Computed values

Q: What does r2SCAN meta-GGA give for an O atom (bonded to 3 In and 1 Zn; 1.63 Å from the defect) at interstitial H (charge +1; as a hydroxyl; nearest metals In at 2.4 Å, In at 2.8 Å, Zn at 2.8 Å, In at 2.8 Å and In at 2.9 Å) in amorphous InGaZnO_x (In/Ga/Zn molar ratio 3/1/1) (remark: such values missed their lab check; a learned potential made the glass; the sign means little, as η is near 1)?
A: The ¹⁷O C_Q is -3.09 MHz and the EFG asymmetry parameter η is 0.94.

Task: estimate the r²SCAN+rVV10 result for the reaction Ru(chd)(CO)3 → Ru(chd)(CO)2* + CO* (Ru(chd)(CO)3 = tricarbonyl(1,3-cyclohexadiene)ruthenium) at a full inhibitor layer of ethanol (bound by EtOH → C2H5O* + ½ H2; 5.7 per nm²) on bare Ru(0001) surface (1.57 nm² cell) (remark: the inhibitors move aside, over an unknown barrier).
Answer: smaller reactive Ru-C separation at the transition state 1.87 Å and longer of the two Ru-C distances involved in the reaction at the transition state 2.75 Å

Task: estimate the r2SCAN meta-GGA result for a Ga atom (neighbours O at 1.83, 1.86, 1.87 and 1.90 Å; nearest metal Zn at 3.16 Å; 2.92 Å from the defect) at interstitial H (charge +1; as a hydroxyl; nearest metals Ga at 2.4 Å, In at 2.6 Å, Zn at 2.7 Å, Zn at 2.7 Å and Ga at 2.9 Å) in amorphous InGaZnO4 generated with a cooling rate of 3 K/ps (remark: such values missed their lab check; a learned potential made the glass).
Answer: nuclear quadrupole coupling constant C_Q of ⁷¹Ga 11.9 MHz and EFG asymmetry parameter η 0.08

Q: What does vdW-DF2 give for HCl adsorbed on the clean Pt(111) surface (coverage 0.94 per nm², reacted: split into Cl (on Pt) and H (on Pt), 1 Cl-H bond opened) (remark: the same calculation in r2SCAN+rVV10 missed its lab check; other products may be lower)?
A: The adsorption energy of the reacted state relative to the gas-phase molecule (negative if exothermic) is -0.74 eV.

Q: What does scalar-relativistic LDA give for the isolated neutral N–Cu diatomic system (lowest electronic state found, classical scattering by the repulsive part of the potential, by centre-of-mass energy) (remark: not checked against measurements)?
A: The σ_m at 100 eV is 1.99 Å², the σ_m at 300 eV is 1.14 Å², the σ_m at 1000 eV is 0.565 Å² and the σ_m at 3000 eV is 0.242 Å².

Task: estimate the r²SCAN+rVV10 + transition-state theory with a kT/h prefactor result for a near-interface dangling-bond defect on a Si atom bonded to three O atoms, in SiO2 on the polar (0001)/(000-1) surfaces of 4H-SiC (4.6 Å into the amorphous SiO2 from interface 1, the Si face, (0001), of 4H-SiC against SiO2, total charge 0, reaction: Si• + NH3 → Si-NH2 + H) (remark: one path at one site in one model; the bonds that change differ from those named; not checked against measurements).
Answer: log10 k_r (s⁻¹, ZPE-corrected, T = 125 °C) 7.3 and log10 k_r (s⁻¹, ZPE-corrected, T = 400 °C) 9.8

Task: estimate the r²SCAN+rVV10 result for tricarbonyl(trimethylenemethane)ruthenium adsorbed on a full inhibitor layer of pyridine (bound by pyridine → C5H4N* + ½ H2; 4.5 per nm²), less one molecule per cell, on clean (100)-oriented TiN surface (1.78 nm² cell).
Answer: minimum C(molecule)–H(inhibitor) distance 2.68 Å, precursor Ru height above the top non-hydrogen atom of the undisturbed layer 2.9 Å and total Bader charge of the adsorbed molecule -0.02 e

Task: estimate the rev-vdW-DF2 result for Co(PF3)2* dissociation into Co(PF3)* and PF3* on Co(0001) (remark: this method puts whole depositions too far uphill; a bond is so stretched that an adsorbate may be little more than its pieces; a ligand is bound by another atom than usual).
Answer: ΔE_r (each adsorbed species calculated separately) -0.12 eV

Q: What does rev-vdW-DF2 give for CH3NC adsorbed on Mo(111) (remark: this method missed its lab check)?
A: The formation energy relative to CH4(g), NH3(g) and H2(g) is 1.41 eV.

Task: estimate the r²SCAN+rVV10 result for a full inhibitor layer of acetic acid (bound by AcOH + OH* → C2H3O2* + H2O) on amorphous TiO2 with 4.1 OH per nm² (1.46 nm² cell, 4.1 molecules per nm²) (remark: one patch of a glass that a learned potential made).
Answer: largest pinhole diameter after desorption of the least strongly bound molecule 6.4 Å, van der Waals surface coverage 0.70, maximum gap diameter, d_max 4.9 Å and mean h_top of the molecules, measured from the surface 1.9 Å

Task: estimate the RPBE//r²SCAN+rVV10 result for the reaction Al (adatom) + Ge (top layer) → Al (top layer) + Ge (adatom) (an adatom's exchange into the top layer) on clean Si(001)-2×1, with its top layer of Ge (2.36 nm² cell) (remark: not checked against measurements).
Answer: activation energy barrier (E_a) 0.50 eV and backward reaction barrier 0.49 eV

Task: estimate the r²SCAN + harmonic transition-state theory result for a threefold-coordinated Si atom bonded to two O and one Si near the interface of SiO2 on Si0.75Ge0.25(110) strained to the in-plane lattice constant of Si (1.4 Å into the amorphous SiO2 from interface 1, total charge 0, reaction: Si• + H2O → Si-OH + H) (remark: one path at one site in one model; the released atom ends up bonded, not free; an end point may not be fully relaxed; more than one step, with one saddle converged; only H's modes are counted; no tunnelling; not checked against measurements).
Answer: KIE (k_H/k_D) of the reverse reaction at 125 °C 1.9 and KIE (k_H/k_D) of the reverse reaction at 400 °C 1.6

Q: What does HSE06 on r²SCAN geometries give for an In atom (bonded to 6 O; 3.05 Å from the defect) at interstitial H (charge -1; as H on metal; nearest metals Zn at 1.7 Å, In at 2.0 Å, Zn at 3.0 Å, In at 3.0 Å and Zn at 3.5 Å) in amorphous InGaZnO_x (In/Ga/Zn molar ratio 2/1/3) (remark: such values missed their lab check, which had only other elements; a learned potential made the glass; usually not the lowest form at this charge)?
A: The C_Q(¹¹⁵In) is -327 MHz.

Task: estimate the r2SCAN meta-GGA result for N on the O site paired with N on the O site in β-gallium oxide [C2/m] (in its lowest form at each charge) (remark: not checked against measurements).
Answer: minimum principal component of the elastic dipole tensor, charge state +2, Fermi level at the valence band maximum (positive for expansion) -1.8 eV, middle eigenvalue of the elastic dipole tensor, charge state +2, E_F at the valence band maximum (positive for lattice expansion) 10.0 eV and maximum eigenvalue of the elastic dipole tensor P_ij for q = +2 and E_F = E_VBM (positive = expansive) 14.5 eV

Task: estimate the ωB97M-V//r²SCAN+rVV10 with a CCSD(T) cluster correction result for the reaction N-H* + SiMe3(NMe2) → N-SiMe3* + HNMe2 (first ligand exchange) on alpha-cristobalite SiO2 (101) with NH2 sites at an areal density of 4.9 per nm² (1.63 nm² cell) (remark: r2SCAN+rVV10 missed its lab check on barriers; the surface is metastable, as it has a lower form).
Answer: E_a from the adsorbed state 1.34 eV, E_TS − E(separated reactants) 0.69 eV, reverse activation barrier measured from the adsorbed final state 1.59 eV and overall energy barrier including desorption (largest rise from any state to a later one) 1.34 eV

Task: estimate the rev-vdW-DF2//r²SCAN+rVV10 result for the reaction Ge2H6(g) → GeH3* + GeH3* (dissociative adsorption; GeH3 goes to the Si atom and GeH3 to the Sb atom) at the two atoms of one dimer (bare Si and bare Sb) on otherwise H-covered Si(001)-2×1 (2.36 nm² cell) (remark: r2SCAN+rVV10 missed its lab check on barriers; a lower path may exist; other bonds change too; the surface rearranged as it relaxed).
Answer: energy barrier measured from the start of the path 0.49 eV, E_TS − E(separated reactants) 0.16 eV, backward reaction barrier 0.62 eV and overall energy barrier (largest rise from any state to a later one) 0.49 eV

Task: estimate the r2SCAN meta-GGA result for Pt at an interstitial site in wurtzite gallium nitride [P6_3mc] (net spin 1 μB at charge +1 and 0 μB at charge 0).
Answer: configuration coordinate displacement ΔQ for the +1/0 transition 1.46 amu^½ Å and maximum atomic displacement between charge states +1 and 0 0.11 Å

Task: estimate the r2SCAN meta-GGA result for Ti diffusing interstitially in 4H-silicon carbide [P6_3mc] (path: the lowest for long-range travel within one plane, charge +2) (remark: not checked against measurements).
Answer: E_m 3.05 eV and volume of migration, defined as +∂E_m/∂p 3.2 Å3

Q: What does HSE06 on r²SCAN+rVV10 geometries give for polar orthorhombic (Pca21) HfO2 with Ca on 3.12% of the cation sites and compensating vacancies on 1.56% of the O sites ((001) film at -2% biaxial strain, one quasi-random Hf31CaO63 cell, lowest unconstrained path found for polarization reversal in 32 formula units) (remark: not checked against measurements)?
A: The activation barrier for ferroelectric switching is 31.8 meV per formula unit.

Task: estimate the ωB97M-V/SMD//B3LYP-D4 result for the first transition structure for hydrolytic scission of the Si-Sn bond of SiH3-SnH3, a molecular model of SiGeSn, in water (3 further explicit waters, in pure water, direct path with no adduct; at this point: Si-O forms, Si-Sn breaks and H transfer).
Answer: Wiberg index of the scissile Si–Sn bond to the leaving group 0.27, central Si atomic charge (IAO) 0.91 e, IAO partial charge of the leaving tin atom -0.13 e and WBI(Si–O, forming) 0.56

Q: What does HSE06 hybrid DFT give for a (011) twinning interface in monoclinic HfO2 (remark: from thin grains and few k-points, so it can be tenths of an eV off; the two grains' band edges are offset, which narrows the gap; may depend on the cell's size)?
A: The calculated electronic band gap is 5.44 eV, the highest occupied level vs. bulk VBM is 0.03 eV and the lowest unoccupied level measured from the bulk CBM is 0.27 eV.

Q: What does PBE0-D3(BJ)/SMD//B3LYP-D4 give for aqueous Ge-H bond breaking on germanium (Ge(GeH3)2(OH)-H cluster) with HF as the etching species (3 further explicit waters, etchant at 1 mol/L, direct path with no adduct) (remark: this method missed its lab check)?
A: The reactant-complex free energy at 25 °C, referenced to the free reactants is 14.6 kJ/mol, the Gibbs energy of activation Δ‡G from separated reactants (germanium–fluorine bond formation, germanium–hydrogen bond cleavage and hydrogen transfer, T = 25 °C) is 117.2 kJ/mol and the G_rel of the product complex (25 °C, reference: infinitely separated reactants) is -1.2 kJ/mol.

Task: estimate the HSE06 hybrid DFT result for vacant O site near the junction of Si4O5N2 with the (001) surface of Si (0.3 Å into the amorphous Si4O5N2 from interface 1, at a site bonded to 2 Si, Fermi level at the VBM of Si, against O2 molecules) (remark: one site in one model; not checked against measurements).
Answer: defect formation energy E_f for q = 0 4.65 eV

Q: What does PBE0-D3(BJ)//ωB97X-D3(BJ) give for electron-impact ion-pair formation from gas-phase W(CO)2(NH3) producing W(CO)(NH3)⁻ and CO⁺ (remark: not checked against measurements)?
A: The reaction threshold energy from thermochemistry at 0 K is 15.76 eV.

Task: estimate the r²SCAN+rVV10//rev-vdW-DF2 result for Ti(N(CH3)2)2 adsorbed on Si/Ti-terminated C54-TiSi2(131) (axes a < b < c) (remark: the same calculation in rev-vdW-DF2 missed its lab check).
Answer: formation energy taking Ti(s), CH4(g), NH3(g) and H2(g) as the reference states 0.10 eV

Task: estimate the r2SCAN meta-GGA result for carbon trapped by the aluminum vacancy in Al3Ni2 [P-3m1] (the lowest of the inequivalent Al sites, C next to 4 Ni and 1 Al, including the vacancy's formation, C taken from diamond, removed Al referred to the pure element) (remark: not checked against measurements).
Answer: solution energy without ZPE correction 4.50 eV

Q: What does r2SCAN meta-GGA give for chlorine incorporated in place of oxygen in an amorphous oxide of In, Ga and Zn in the atomic ratio 1:1:2 (charge -1, as a chloride ion, with two electrons trapped near it, with Cl bonded to Zn at 2.24 Å, Zn at 2.36 Å, In at 2.64 Å) (remark: a learned potential made the glass)?
A: The highest harmonic wavenumber of the defect with the host atoms frozen is 313 cm^-1 and the net atomic charge of that Cl from Bader analysis is -0.67 e.

Task: estimate the r2SCAN meta-GGA result for an In atom (bonded to 5 O; to 6 O without the defect; 3.98 Å from the defect) at an O vacancy holding two H (charge 0; as two H on metals; the missing O was bonded to 3 In and 1 Zn; nearest metals In at 2.0 Å, In at 2.2 Å, In at 2.3 Å, Zn at 3.1 Å and Ga at 3.6 Å) in amorphous InGaZnO_x (In/Ga/Zn molar ratio 2/1/1) (remark: not checked against measurements; a learned potential made the glass; with the core hole its sign may differ).
Answer: initial-state ΔBE(In 1s) vs. the In mean in the defect-free film -0.30 eV and defect-induced initial-state shift in the In 1s binding energy of the same atom 0.21 eV

Q: What does ωB97M-V//ωB97X-D3(BJ) give for gaseous BiBr3 (name: bismuth tribromide)?
A: The contribution of bromine 4p atomic orbitals to the molecular orbital that loses an electron on vertical ionization is 76 %, the contribution of bismuth 6p atomic orbitals to the molecular orbital that loses an electron on vertical ionization is 13 %, the contribution of bismuth 6s atomic orbitals to the molecular orbital that loses an electron on vertical ionization is 10 % and the hole-orbital RMS radius (vertical ionisation) is 2.5 Å.

Task: estimate the DLPNO-CCSD(T)/CBS//B3LYP-D4 plus ωB97M-V/SMD solvation with no outer waters result for the reaction [Ge(OH)4] + H4SiO4 ⇌ [Ge(H3SiO4)(OH)3] + H2O in aqueous solution (ligand, in any protonation state: silicate) (remark: not checked against measurements, and ωB97M-V/SMD's mean absolute error on binding constants is 8.1 log units).
Answer: decadic logarithm of K_eq at 25 °C -0.6

Q: What does scalar-relativistic LDA give for the isolated neutral Kr–Sb diatomic system (lowest electronic state found, relative to the separate atoms) (remark: not checked against measurements)?
A: The interaction energy at a separation of 0.7 Å is 922.1 eV, the interaction energy at a separation of 0.8 Å is 561.2 eV, the interaction energy at a separation of 0.9 Å is 348.0 eV, the interaction energy at a separation of 1 Å is 224.0 eV, the interaction energy at a separation of 1.1 Å is 149.2 eV and the interaction energy at a separation of 1.2 Å is 101.7 eV.

Task: estimate the PBE0-D3(BJ)//ωB97X-D3(BJ) result for the ionizing collision of an electron with a free SiH2(NSi2H6) molecule producing SiH(NSi2H6) + H⁺ + 2e (remark: not checked against measurements).
Answer: reaction threshold energy from thermochemistry at 0 K 16.03 eV